Within LC-ωPBE-D3(BJ)/SMD//B3LYP-D4, the wet-etch step in which aqueous F⁻ breaks the Ge-N bond of Ge(OH)3-NHGe(OH)3 (a surface cluster model of surface-oxidized germanium nitride) (3 additional explicit water molecules, 1 M etchant, associative mechanism) (remark: this method missed its lab check) is found to have a Gibbs energy of the fourth transition state relative to the separated reactants (Ge-N breaks, 25 °C) of 44.7 kJ/mol and a Gibbs energy of the product complex relative to the separated reactants (25 °C) of 0.2 kJ/mol. Within r²SCAN-D4/SMD//B3LYP-D4, the aqueous cleavage of the Si-O bond of Si(OSiH3)2(NH2)-OSiH3 (a cluster model of silicon oxynitride) by acid hydrolysis with H3O⁺ (3 further explicit waters, etchant at 1 mol/L, associative path) (remark: this method missed its lab check) is found to have a Gibbs energy of the fourth transition state relative to the separated reactants (Si-O breaks, 25 °C) of 26.3 kJ/mol and a Gibbs energy of the product complex relative to the separated reactants (25 °C) of 8.5 kJ/mol. aqueous-phase Si–N bond breaking by HF in silicon nitride modeled by the Si(NH2)2(OH)-N(SiH3)2 cluster (3 additional explicit water molecules, 1 M etchant, associative mechanism) was studied in ωB97M-V/C-PCM//B3LYP-D4 (remark: this method missed its lab check; in ωB97M-V/SMD it lies below a neighboring minimum, so is no barrier from that side), where its Gibbs energy of the fourth transition state relative to the separated reactants (H transfer, 25 °C) equals 11.9 kJ/mol. Within ωB97M-V/SMD//B3LYP-D4, the aqueous cleavage of the Si-O bond of Si(OH)F2-OSiH3 (a cluster model of SiO2) by water (helped by H3PO4) (3 further explicit waters, etchant at 1 mol/L, associative path) (remark: this method missed its lab check) is found to have a Gibbs energy of the fourth transition state relative to the separated reactants (Si-O breaks, 25 °C) of 59.5 kJ/mol and a Gibbs energy of the product complex relative to the separated reactants (25 °C) of 39.8 kJ/mol.